First-principles data

## Cr adsorbed on free-standing single-layer 2H-MoTe₂
HSE06 results
remark: the same atoms are lower as another defect; the spin is unsure; may be a broken-symmetry spin state; such sites, shapes and spins missed their lab check
total magnetic moment (spin only) in charge state -1: 3 μB

## AlH(N(CH₃)₃) on the (111) surface of platinum
rev-vdW-DF2 results
remark: this method missed its lab check; a pose with a barely broken bond is lower; some starts fell apart, so it may be short-lived
energy of formation from Al(s), CH₄(g), NH₃(g) and H₂(g): -0.69 eV

## OCHNCH(O)CO/Cu(111)
rev-vdW-DF2 results
remark: this method missed its lab check; some starts fell apart, so it may be short-lived
formation energy with H₂O(g), CH₄(g), NH₃(g) and H₂(g) as reference species: 6.03 eV

## vacant O site in amorphous In–Ga–Zn oxide (In:Ga:Zn = 5:1:3)
r²SCAN results
remark: a learned potential made the glass; not checked against measurements
σ over sites of the lowest single-hop barrier for vacancy migration, charge +2: 0.32 eV

## the gas-phase reaction NH2I → NHI + H
a collision-limit estimate on ωB97M(2)//PBE0-D3(BJ) results
remark: not checked against measurements
log10 of the upper limit to the high-pressure-limit rate constant (s⁻¹) at 200 °C: -27.4
log10 of the upper limit to the high-pressure-limit rate constant (s⁻¹) at 300 °C: -19.7
log10 of the upper limit to the high-pressure-limit rate constant (s⁻¹) at 400 °C: -14.2

## CoSi in No. 198, V(Si) defect
r²SCAN results
relaxation volume V_rel calculated with a supercell of 128 lattice sites: -0.2 Å3

## amorphous SiO₂ surface with OSiMe3 and OH coverages of 2.1 and 2.1 nm⁻², respectively, etch step (*O)3Si(OSi(CH3)3) + HCl(g) → (*O)2SiCl(OSi(CH3)3) + *OH (HCl breaking the Si-O back bond), initial d(Si-O) = 1.59, 1.61, 1.65, 1.65 Å at the reacting Si, 1.65 Å bond broken, cell area 1.45 nm²
HSE06-D3(BJ)//r²SCAN+rVV10 results
remark: one patch of a glass that a learned potential made; one site of one small amorphous model
calculated gap between the highest occupied and lowest unoccupied levels of the thin slab before reaction, including surface states: 6.50 eV
slab HOMO energy vs. vacuum before the reaction step: -7.68 eV
E_LUMO − E_vac of the slab before reaction: -1.18 eV
calculated thin-slab band gap including surface states at the transition state: 6.01 eV
calculated thin-slab band gap including surface states with the products adsorbed: 6.45 eV

## gaseous NbCl4, name: niobium tetrachloride
ωB97X-D3(BJ) results
charge on the Nb atom from Hirshfeld population analysis (HPA): 0.67 e
charge on each chlorine atom by Hirshfeld partitioning: -0.17 e
Hirshfeld N_α − N_β for the Nb atom: 0.79
Hirshfeld spin population ρ_spin of each Cl: 0.05

## Sb–W pair (neutral atoms, isolated), most stable electronic state found, E = 0 for the dissociated atoms
scalar-relativistic Hartree-Fock results
remark: not checked against measurements
E_int at R = 0.4 Å: 8270.5 eV
E_int at R = 0.45 Å: 5711.6 eV
E_int at R = 0.5 Å: 4072.5 eV
E_int at R = 0.6 Å: 2226.2 eV
E_int at R = 0.7 Å: 1278.2 eV
E_int at R = 0.8 Å: 755.5 eV

## bare cubic TaN(100), distorted, surface Ta atom (bonded to H and 5 N; 0.5 Å below the adsorbate-free surface's top heavy atom) beside reacted HCl (split into Cl (on Ta) and H (on Ta)), coverage 0.65 per nm²
r²SCAN ΔSCF on r²SCAN+rVV10 geometries results
remark: its lab check passed, but had no case like this; the thin slab distorts; the surface is metastable, as it has a lower form; the slab is probably too thin, so it may be 0.4 eV off; its calibration, in a metal, may not carry over; other products may be lower
tantalum 4f7/2 electron binding energy below the Fermi level after calibration against a single experimental peak: 23.76 eV

## amorphous In-Ga-Zn oxide (In:Ga:Zn = 4:2:3), In atom (with a share of the trapped electrons; neighbours O at 2.15, 2.16, 2.16, 2.27 and 2.52 Å; nearest metal In at 3.09 Å; 1.73 Å from the defect) at an O vacancy (charge 0; the missing O was bonded to 3 In and 1 Zn; nearest metals In at 1.7 Å, In at 2.1 Å, Zn at 2.4 Å, In at 2.7 Å and Zn at 3.1 Å)
r²SCAN results
remark: not checked against measurements; a learned potential made the glass; it may ionize in a larger cell; with the core hole its sign may differ
In 1s binding energy shift in the initial-state approximation, relative to the In mean in the pristine film: 0.02 eV
initial-state In 1s core-level binding energy shift relative to the same atom in the defect-free structure: 0.58 eV

## perovskite SrTiO3 with 1 Sr for Ti and 1 O vacancy in 8 formula units, lowest arrangement found, stress-free, space group P1
r²SCAN+rVV10 results
remark: not checked against measurements
average length of the bonds to strontium: 2.648 Å
shortest Sr–ligand distance: 2.258 Å
effective coordination number of Sr: 8.9
largest strontium shift from the ideal position: 0.53 Å
average length of the bonds to titanium: 1.925 Å
shortest Ti–ligand distance: 1.730 Å

## N in place of one Ru atom in the top plane of the Ru(10-11) surface, N relaxes off the site
rev-vdW-DF2 results
remark: this method missed its lab check on pure metals
substitution energy E_sub with NH₃ gas minus 3/2 H₂ as the N reservoir and solid Ru as the Ru reservoir: 0.88 eV
E_segr from a like site at 4.4 Å depth to this site (negative if exothermic): -3.18 eV

## c-Si, Scᵢ defect, spin-polarized, total moment 0 μB at charge state +3 and 1 μB at charge state +2
HISS + one-dimensional multiphonon theory with HSE06 coupling results
remark: other routes probably dominate; such values missed their lab check badly, and real capture can be far faster
hole trapping cross-section at 300 K, direct multiphonon mechanism, trap charge +2 before capture: 5.2e-21 cm²

## wurtzite AlN alloyed with Zn and W at 25% and 8.33% of the cation sites, respectively, no applied stress, one SQS realization with cell contents Al₃₂Zn₁₂W₄N₄₈
HSE06 results
remark: this method missed its lab check
calculated bandgap (counting any defect levels): 1.33 eV

## gaseous MoCl5(SMe)⁻, doublet, anion of: pentachloro(methanethiolato)molybdenum
ωB97X-D3(BJ) results
largest ∠Cl–Mo–S: 170 degrees